First-principles data

rhombohedral Sr₆PdCu (space group R3̄) by r²SCAN -> d(log moment)/d(log volume) -0.17